Simulation summary

Formula; Case; Functional; Remark; IP [eV]
ScBiSe2Te; isolated sheet; HSEsol; doubtful; 5.26